Calculated properties

At the r²SCAN level, a sheet of SnI2 shows a CBM depth below vacuum of 3.77 eV.
At the HSE06@PBE level, NaO8Ta3 [Pmmn] (-1.2% uniaxial strain along [010]) shows a calculated minimum vertical band gap of 5.064 eV.
At the PET-OMat-S (machine-learned potential) level, Co6Ge4Si2Zr [P-6m2] shows a c44 of 82.35 GPa, a ν (Hill average) of 0.261, a polycrystalline longitudinal sound velocity of 6.305 km s⁻¹, a transverse elastic wave velocity in the polycrystal of 3.586 km s⁻¹ and a Debye temperature derived from elastic moduli of 506.7 K.
At the TPSS level, CoIrNiTa [Pmmm] shows a density of states within about 0.2 eV of the Fermi energy of 0.483 states/eV per atom, an average vF of 3.237 10⁵ m/s, a spin polarization ratio near the Fermi energy of -56.98 % and a largest atomic spin magnetic moment of 0.668 Bohr magnetons.